Simulation summary

## gas-phase reaction SnEt4 → SnHEt3 + C2H4
transition-state theory on r2SCAN-D4//PBE0-D3(BJ) results
remark: not checked against measurements
log10 of the first-order rate coefficient at the high-pressure limit, in s⁻¹, at 200 °C: -19.1
log10 of the first-order rate coefficient at the high-pressure limit, in s⁻¹, at 300 °C: -13.3
log10 of the first-order rate coefficient at the high-pressure limit, in s⁻¹, at 400 °C: -9.2

## α-cristobalite SiO2(101) slab with single (Q3) silanols at a coverage of 4.9 nm⁻², N atom (in C16H41HfN4; bonded to 2 C and Hf; N-C 1.45 to 1.46 Å, N-Hf 2.03 Å; one of 2 alike) of reacted Hf(NEt2)4 (turned into C16H41HfN4 (with H from the slab, on O)), coverage 0.61 per nm²
r2SCAN on r2SCAN+rVV10 geometries results
remark: other products may be lower
ground-state Bader charge of N: -1.26 e
Bader charge on N in the core-hole state, including the charge of the hole: -1.19 e
adsorbate Bader electron gain in the core-hole state (overstates charge transfer): 0.08

## F adsorbed on clean RuAl(110), coverage 23.9 nm⁻², reaction F(g) → F(surface), 1.00 nm² cell
r2SCAN+rVV10 results
remark: this method missed its lab check; a rebuilt layer, which a real surface needn't reach; r2SCAN+rVV10's magnetism here may be an artefact
mean energy of reaction for building up this coverage from zero: -5.11 eV

## loss of one H atom from adsorbed CH3CH to the Ir(111) surface, leaving CH3C* and H*
RPBE//rev-vdW-DF2 results
remark: the saddle is mainly another motion than the bond's breaking
energy barrier for the surface reaction from the adsorbed initial state: 0.00 eV

## gaseous Pb(OH)4, name: tetrahydroxolead
ωB97X-D3(BJ) results
Pb partial atomic charge (Hirshfeld): 0.82 e
Hirshfeld charge per hydroxo ligand: -0.20 e

## adsorbate-free Co(0001), O atom (in MoO2; bonded to Mo) of the adsorbed product of the step MoO2Cl* → MoO2* + Cl* (earlier: MoO2Cl2 dissociates at its bond to Cl), coverage 1.19 per nm²
r2SCAN ΔSCF on r2SCAN+rVV10 geometries results
remark: its lab check passed, but had no case like this; the product may have lower forms
O 1s core-level binding energy relative to EF (calibrated against one experimental peak): 529.33 eV

## cleavage of the Si–Sn bond by HF in water for the SiH2(OH)-SnH3 cluster model of SiGeSn, 3 further explicit waters, etchant at 1 mol/L, associative path
LC-ωPBE-D3(BJ)/SMD//B3LYP-D4 results
remark: this method missed its lab check; the change with temperature is unreliable
per-bond log10 TST rate (rate in s⁻¹) for 1 M etchant at T = 80 °C: 2.9

## MgO [Fm-3m], N on O's site, in its lowest form at each charge
DD-r2SCAN results
remark: the supercell may bias an open shell's anisotropy; not checked against measurements
strain derivative of the defect formation energy, dE_f/dε, for biaxial tension in the (001) plane, q = +1, EF at the VBM: -72 meV/%
lowest slope of formation energy vs. tensile strain among defect orientations, uniaxial stress along [110], charge +1, Fermi level at the valence band maximum: -59 meV/%
strain coefficient of the formation energy (tension positive) for uniaxial loading along [110] with free lateral relaxation, most positive over orientations, charge +1, Fermi level at EV: -8 meV/%